DFT results

DFT (r2SCAN) run on Th₂CP in No. 166 finished: Th 6d contribution to N(E_F) in states per eV per Th atom = 0.47, Th 5f contribution to N(E_F) in states per eV per Th atom = 0.21, C 2p contribution to N(E_F) in states per eV per C atom = 0.12, P 3p contribution to N(E_F) in states per eV per P atom = 0.12
r2SCAN+rVV10 run on MgHg₄Se₅ in No. 156 finished: Hg 5d contribution to N(E_F) in states per eV per Hg atom = 0.002, Se 4p contribution to N(E_F) in states per eV per Se atom = 0.009
DFT (r2SCAN) run on Sr2Pt3AuSi4 in P-4m2 finished: Sr 4d contribution to N(E_F) in states per eV per Sr atom = 0.40, Pt 5d contribution to N(E_F) in states per eV per Pt atom = 0.24, Au 5d contribution to N(E_F) in states per eV per Au atom = 0.14, Si 3p contribution to N(E_F) in states per eV per Si atom = 0.43
DFT (r2SCAN) run on ZrTi₃Sb₄ in No. 146 finished: Zr 4d contribution to N(E_F) in states per eV per Zr atom = 0.56, Ti 3d contribution to N(E_F) in states per eV per Ti atom = 0.96, Sb 5s contribution to N(E_F) in states per eV per Sb atom = 0.012, Sb 5p contribution to N(E_F) in states per eV per Sb atom = 0.11
DFT (r2SCAN) run on VCo5Ir6 in Immm finished: V 3d contribution to N(E_F) in states per eV per V atom = 0.59, Co 3d contribution to N(E_F) in states per eV per Co atom = 0.70, Ir 5d contribution to N(E_F) in states per eV per Ir atom = 0.70
DFT (r2SCAN) run on Mg₄PtAu in No. 123 finished: Pt 5d contribution to N(E_F) in states per eV per Pt atom = 0.11, Au 5d contribution to N(E_F) in states per eV per Au atom = 0.030
DFT (r2SCAN) run on Sr2Au4In3Sn in P-4m2 finished: Sr 4d contribution to N(E_F) in states per eV per Sr atom = 0.45, Au 5d contribution to N(E_F) in states per eV per Au atom = 0.087, In 5s contribution to N(E_F) in states per eV per In atom = 0.076, In 5p contribution to N(E_F) in states per eV per In atom = 0.55, Sn 5s contribution to N(E_F) in states per eV per Sn atom = 0.063, Sn 5p contribution to N(E_F) in states per eV per Sn atom = 0.33
r2SCAN+U run on Cs₂NpV₃F₁₂ in No. 12 finished: Np 6d contribution to N(E_F) in states per eV per Np atom = 0.030, Np 5f contribution to N(E_F) in states per eV per Np atom = 0.044, V 3d contribution to N(E_F) in states per eV per V atom = 2.14, F 2p contribution to N(E_F) in states per eV per F atom = 0.067
DFT (r2SCAN) run on Nb₄NiSi in No. 97 finished: Nb 4d contribution to N(E_F) in states per eV per Nb atom = 0.88, Ni 3d contribution to N(E_F) in states per eV per Ni atom = 0.65, Si 3p contribution to N(E_F) in states per eV per Si atom = 0.11
DFT (r2SCAN) run on Ni₅CuGa₃ in No. 193 finished: Ni 3d contribution to N(E_F) in states per eV per Ni atom = 0.58, Cu 3d contribution to N(E_F) in states per eV per Cu atom = 0.11, Ga 4s contribution to N(E_F) in states per eV per Ga atom = 0.038, Ga 4p contribution to N(E_F) in states per eV per Ga atom = 0.29
DFT (r2SCAN) run on BaFeRuAs₂ in No. 119 finished: Ba 5d contribution to N(E_F) in states per eV per Ba atom = 0.099, Fe 3d contribution to N(E_F) in states per eV per Fe atom = 0.29, Ru 4d contribution to N(E_F) in states per eV per Ru atom = 0.44, As 4s contribution to N(E_F) in states per eV per As atom = 0.007, As 4p contribution to N(E_F) in states per eV per As atom = 0.085
DFT (r2SCAN) run on SrCu₂Sb₂ in No. 12 finished: Sr 4d contribution to N(E_F) in states per eV per Sr atom = 0.098, Cu 3d contribution to N(E_F) in states per eV per Cu atom = 0.050, Sb 5s contribution to N(E_F) in states per eV per Sb atom = 0.033, Sb 5p contribution to N(E_F) in states per eV per Sb atom = 0.21
DFT (r2SCAN) run on Sc₂HfRh₃Si₃ in No. 38 finished: Sc 3d contribution to N(E_F) in states per eV per Sc atom = 0.48, Hf 5d contribution to N(E_F) in states per eV per Hf atom = 0.66, Rh 4d contribution to N(E_F) in states per eV per Rh atom = 0.51, Si 3p contribution to N(E_F) in states per eV per Si atom = 0.25
DFT (r2SCAN) run on TiPd₄Au₄ in No. 139 finished: Ti 3d contribution to N(E_F) in states per eV per Ti atom = 0.58, Pd 4d contribution to N(E_F) in states per eV per Pd atom = 0.15, Au 5d contribution to N(E_F) in states per eV per Au atom = 0.063
DFT (r2SCAN) run on ScZr₂NiCu₂Al₃ in No. 38 finished: Sc 3d contribution to N(E_F) in states per eV per Sc atom = 0.87, Zr 4d contribution to N(E_F) in states per eV per Zr atom = 1.04, Ni 3d contribution to N(E_F) in states per eV per Ni atom = 0.30, Cu 3d contribution to N(E_F) in states per eV per Cu atom = 0.15, Al 3p contribution to N(E_F) in states per eV per Al atom = 0.34
r2SCAN+rVV10 run on BaPd2Sb2 in I4/mmm finished: Ba 5d contribution to N(E_F) in states per eV per Ba atom = 0.37, Pd 4d contribution to N(E_F) in states per eV per Pd atom = 0.28, Sb 5s contribution to N(E_F) in states per eV per Sb atom = 0.041, Sb 5p contribution to N(E_F) in states per eV per Sb atom = 0.40
DFT (r2SCAN) run on PdPtSb₂ in No. 164 finished: Pd 4d contribution to N(E_F) in states per eV per Pd atom = 0.36, Pt 5d contribution to N(E_F) in states per eV per Pt atom = 0.31, Sb 5s contribution to N(E_F) in states per eV per Sb atom = 0.091, Sb 5p contribution to N(E_F) in states per eV per Sb atom = 0.45
DFT (r2SCAN) run on TaNbP₂ in No. 44 finished: Ta 5d contribution to N(E_F) in states per eV per Ta atom = 0.070, Nb 4d contribution to N(E_F) in states per eV per Nb atom = 0.084, P 3p contribution to N(E_F) in states per eV per P atom = 0.009
DFT (r2SCAN) run on Pd₈Cu₂Au₃ in No. 10 finished: Pd 4d contribution to N(E_F) in states per eV per Pd atom = 1.27, Cu 3d contribution to N(E_F) in states per eV per Cu atom = 0.63, Au 5d contribution to N(E_F) in states per eV per Au atom = 0.26
DFT (r2SCAN) run on YAsSe in No. 129 finished: Y 4d contribution to N(E_F) in states per eV per Y atom = 0.053, As 4s contribution to N(E_F) in states per eV per As atom = 0.024, As 4p contribution to N(E_F) in states per eV per As atom = 0.18, Se 4p contribution to N(E_F) in states per eV per Se atom = 0.086
DFT (r2SCAN) run on Ca5Ga2Al in I4/mcm finished: Ca 3d contribution to N(E_F) in states per eV per Ca atom = 0.36, Ga 4s contribution to N(E_F) in states per eV per Ga atom = 0.007, Ga 4p contribution to N(E_F) in states per eV per Ga atom = 0.76, Al 3p contribution to N(E_F) in states per eV per Al atom = 0.52
DFT (r2SCAN) run on CeAu4Cd2 in I4/mmm finished: Ce 5d contribution to N(E_F) in states per eV per Ce atom = 0.90, Ce 4f contribution to N(E_F) in states per eV per Ce atom = 0.51, Au 5d contribution to N(E_F) in states per eV per Au atom = 0.053, Cd 4d contribution to N(E_F) in states per eV per Cd atom = 0.006
r2SCAN+U+rVV10 run on Rb₃Co₂Br₈ in No. 166 finished: Co 3d contribution to N(E_F) in states per eV per Co atom = 0.37, Br 4p contribution to N(E_F) in states per eV per Br atom = 0.84
DFT (r2SCAN) run on Ta4VRu3 in Pmmm finished: Ta 5d contribution to N(E_F) in states per eV per Ta atom = 0.41, V 3d contribution to N(E_F) in states per eV per V atom = 0.50, Ru 4d contribution to N(E_F) in states per eV per Ru atom = 0.52